{"formula": "CdSc₂Te₄", "sg": "I4̄", "xc": "r²SCAN", "remark": "doubtful", "conduction-band effective mass [m₀]": 0.57}
{"formula": "Re3Co5", "sg": "Pmm2", "case": "+2.4% biaxial strain in the (010) plane", "xc": "PW91", "magnetic moment [μ_B/atom]": 0.63}